Computed values

1. Zn$_2$AlPSe$_2$ (No. 36): r2SCAN+rVV10 density 4.42 g/cm³, energy above competing phases 16 meV/atom, cohesive energy 3.46 eV/atom
2. Mo$_2$SiSe$_2$S$_4$ (No. 14): r2SCAN+rVV10 density 4.13 g/cm³, energy above competing phases 17 meV/atom, cohesive energy 4.65 eV/atom
3. KCuHgSiTe$_4$ (No. 144): DFT-r2SCAN density 5.46 g/cm³, energy above competing phases 28 meV/atom, cohesive energy 2.75 eV/atom
4. HfNb$_3$C$_4$ (No. 164): DFT-r2SCAN density 9.11 g/cm³, energy above competing phases 40 meV/atom, cohesive energy 7.74 eV/atom, states at Fermi level 0.45 per eV per atom